First-principles data

Within r²SCAN, F-43m BP with [C_P] = 1.3×10²¹ cm⁻³ (3.12% of P sites) (periodic array of neutral dopants, at the undoped r2SCAN lattice, no spin-orbit coupling) (remark: not checked against measurements) is found to have a distance of E_F below the VB edge (undoped host, equal number of holes, jellium countercharge) of 0.357 eV.

Within TASK on r²SCAN geometries, Cd-doped InAlP2 (P-4m2, 1.4×10²¹ cm⁻³, 12.5% of In sites substituted) (ordered alloy, periodic array of neutral dopants, at the undoped r2SCAN lattice, no spin-orbit coupling) (remark: not checked against measurements) is found to have an ε_v − ε_F of 0.273 eV and an E_C − E_F of 2.801 eV.